Computed values

At the PBEsol level, monoclinic GaTe (space group C2/m) (remark: of the electrons alone, at long wavelengths) shows an index of refraction of 3.26 and a refractive index anisotropy (Δn) of 0.270. At the B3LYP level, rock-salt lithium fluoride (remark: of the electrons alone, at long wavelengths) shows an index of refraction of 1.40 and a refractive index anisotropy (Δn) of 0.000. When LiF (Fm-3m) is measured, the refractive index is 1.327 (at 5000 nm). At the PBE level, columbite cobalt niobate (remark: of the electrons alone, at long wavelengths) shows an index of refraction of 2.78 and a refractive index anisotropy (Δn) of 0.303. At the r2SCAN+rVV10 with independent particles and G0W0's gap, at 589 nm level, wurtzite cadmium sulphide (space group P63mc) (based on the r²SCAN-rVV10 crystal structure) shows an index of refraction of 2.39 and a refractive index anisotropy (Δn) of 0.00710. Measurements on it find a refractive index of 2.506 (greenockite, at 589 nm, anisotropic crystal) and a size of the birefringence of 0.017 (single crystal, at 1400 nm).